crystal; space group; functional; bulk elastic modulus [GPa]; expt.
PbSnSSe; R-3m; PET-MAD-S 1.6 (machine-learned potential); 51; -
Y2ScIn3Se6; C2/m; MACE-MPA-0 (machine-learned potential); 33; -
Cs3RbAu4; Pm-3m; PBEsol; 10; -
Si5Sn; P3m1; PET-OMAD-S (machine-learned potential); 75; -
MgHg2SSe2; Cmc2_1; PBEsol; 52; -
BaAu2In; R-3m; HSE06; 49; -
Ga2In2Te5Se; Cm; PET-OMat-S+D3(BJ) (machine-learned potential); 29; -
LaScPt2Zn; I-4m2; HSEsol; 113; -
Ba2Lu2O5; P4/mmm; PBEsol; 105; -
Ba2SrZn; P4/mmm; PBEsol; 15; -
Cd2Hg4Se5S; Cm; Stillinger-Weber (force field); 54; -
Ni2ZnSb; Fm-3m; MACE-MPA-0 (machine-learned potential); 123; -
Ti2CoPb; F-43m; EAM (force field); 117; -
TlCoF6; R-3; PBEsol; 24; -
CuScAl4O8; R3m; PBEsol; 187; -
CdInAsS; R3m; PBEsol; 57; -
CaMg2Cu2; I4/mmm; MACE-MPA-0 (machine-learned potential); 43; -
Sc6Ru2Li3Ag; I4mm; PBEsol; 51; -
NaLiBe2Sb2; P-3m1; PBEsol; 39; -
TaCoAl5; P4/mmm; HISS; 146; -
InGaBi2S2; Cm; rVV10; 22; -
Ag2Pd2Al3; Imm2; PBEsol; 131; -
MgSc2Zn; Fm-3m; HSE03; 62; -
LuHBrI; P63mc; PET-MAD-S 1.6+D3(BJ) (machine-learned potential); 32; -
Ti2MoWGe4Si4; C222; HSE06; 162; -
PbLaO2Br; I4mm; PBEsol; 35; -
Ru2Ni2Co; Immm; PET-OMat-S (machine-learned potential); 224; -
HfZrLi2; P4mm; MACE-MPA-0 (machine-learned potential); 33; -
Lu2InSe; R-3m; PET-MAD-S 1.6 (machine-learned potential); 64; -
CsCl-type CsH; Pm-3m; AFQMC; 15; bulk modulus 14.2 GPa (8-coordinate, high-pressure phase)
YInN2; Pmn2_1; PBEsol; 124; -
zinc-blende ZnS; -; Stillinger-Weber (force field); 79; bulk modulus 75.2 GPa (sphalerite, isotropic polycrystal average)